Calculated properties

α-cristobalite SiO2(101) with 4.9 single silanols per nm², band of the umbrella of CH3 bonded to O (one mode per cell) at the reacting site after the step O-HfCl3* + MeOH → O-HfCl2(OMe)* + HCl (earlier: HfCl4 binds at O-H and loses Cl as HCl), 1.6 nm² cell
functional: r²SCAN+rVV10
remark: not checked against measurements; the product may have lower forms
infrared intensity (per cell, field normal to the surface): 0.1 km/mol

hydroxyl-covered monoclinic HfO₂(1̄11) with OH densities of 2.3 nm⁻² (terminal) and 2.3 nm⁻² (bridging), O atom (bonded to H and C, and to Hf of the surface; donating an H bond to O) of intact adsorbed tBuOH, coverage 0.76 per nm²
functional: HSE06 ΔSCF on r²SCAN+rVV10 geometries
remark: not checked against measurements
core-level O 1s binding-energy shift (relative to O bonded to H and C in gaseous tBuOH): -0.79 eV